First-principles data

According to DFT (LDA), CoFe (space group P$\bar{6}$m2) (remark: doubtful) has a density of states within about 0.2 eV of the Fermi level of 1.811 states/eV per atom and a mean Fermi velocity of 2.529 10⁵ m/s.